First-principles data

bare Ru(0001) versus methylated amorphous SiO2 (SiOCH model) with 2.8 Si-CH3 per nm² and 1.4 OH per nm², initial uptake of bis(cyclopentadienyl)ruthenium after the inhibitor 3-hexyne (100 Pa; a layer with a one-molecule gap in each cell wherever it stays), precursor supplied at 10 Pa by transition-state theory on rev-vdW-DF2//r2SCAN+rVV10 (no better than guessing on published processes) (remark: this method missed its lab check on sticking probabilities; first steps on ideal surfaces, not a film's selectivity; one patch of a glass that a learned potential made; the slab may have a lower form; this approach missed its lab check on selectivity; uptake on Ru(0001) is rough; uptake on SiOCH may be too low) => log10 of the uptake selectivity for Ru(0001) over SiOCH (ratio of rates) at 150 °C 9.2, log10 of the uptake selectivity for Ru(0001) over SiOCH (ratio of rates) at 250 °C 6.5, log10 of the uptake selectivity for Ru(0001) over SiOCH (ratio of rates) at 350 °C 4.9